As for Si in plane 2 (site 1, with 4 Si as neighbours) at a contact of amorphous Ti0.33Si0.67 on Si, sample 3 by PET-MAD (a learned potential, unrelaxed) => segregation energy from the bulk -0.142 eV
Ru (213̄0) grain boundary with substitutional O at the loose site and substitutional S at the tight site by PET-MAD (a learned potential) => segregation energy per defect -0.961 eV, boundary energy 0.498 J/m², excess volume 1.04 Å
Σ5(210) grain boundary in Cu, second form, with its roomy atom taken out by PET-MAD (a learned potential) => segregation energy per defect -1.33 eV, boundary energy 0.978 J/m², excess volume 0.338 Å
O on Ru–Rh–Ru(0001) under +2% strain by BEEF-vdW (Quantum ESPRESSO) => O adsorption energy at 1/4 ML -3.00 eV, O adsorption energy from 1/4 to 1/2 ML -2.47 eV, O adsorption energy from 1/2 to 1 ML -2.00 eV, upright O vibration at 1/4 ML 456 cm⁻¹